DFT results

amorphous SiO2 with 4.1 OH per nm², reaction O-H* + InMe3 → O-InMe2* + CH4 (first ligand exchange), 1.45 nm² cell by r2SCAN+rVV10 (remark: one patch of a glass that a learned potential made) => TS bond length of the new H-C bond 1.48 Å, TS bond length of the new In-O bond 3.19 Å, saddle-point distance R(O···H) of the bond broken in the reaction 1.18 Å, saddle-point distance R(In···C) of the bond broken in the reaction 2.36 Å, lower bound on the magnitude of the unstable-mode frequency at the transition state 855 1/cm
amorphous InGaZnO4 quenched at 270 K/ps, O atom (bonded to 1 In and 3 Zn at 1.89 to 2.23 Å), pristine structure from quench run 1 by LAK on r2SCAN geometries (remark: such values missed their lab check; a learned potential made the glass) => ¹⁷O quadrupolar coupling constant C_Q 2.04 MHz